According to BEEF-vdW, N substituting for S (site 2 of 3) in Sc5GeS5 in C2/m (1 in 20) has a density of states within about 0.4 eV of the Fermi energy of 0.212 states/eV per atom.